Simulation summary

revPBE gives NaLiFe2P2 (P4mm) (-0.5% biaxial strain in the (001) plane) a D(E) averaged from about 0.2 eV below to about 0.2 eV above E_F of 0.457 states/eV per atom.